Calculations on 2H-WSSe (strained +4.5% in shear between [1-100] and [11-20]) with PBE+D3(BJ) yield a static dielectric constant of 12.7.
With HSE03, we obtain for a freestanding sheet of Bi2SSeTe (biaxial strain ε∥ = -1.5%) (remark: doubtful) an ionization potential of 6.11 eV.
Calculations on A15 Nb3Ir with GGA-PBEsol yield a formation energy of -0.42 eV/atom.
Calculations on hexagonal AlBAs2 (space group No. 187) with PBE+D3(BJ) (remark: without LO-TO splitting) yield a highest zone-center phonon of 573 cm-1.